Ag (Fm-3m), C migration by the interstitial mechanism, at the highest saddle for diffusion in three dimensions, C next to 4 Ag
functional: DFT (r2SCAN)
energy ħω of the lower of the two C modes transverse to the diffusion path (frozen lattice): 26 meV
higher C vibrational frequency ħω normal to the jump path in a rigid host lattice: 86 meV

niobium mononitride (P-6m2), carbon trapped by the niobium vacancy, C coordination: 1 N, host N off-site
functional: DFT (r2SCAN)
lowest of the three local vibrational mode energies of C (host atoms fixed): 67 meV
second-lowest of the three local vibrational mode energies of C (host atoms fixed): 75 meV
ħω_max of the three C modes (fixed host): 127 meV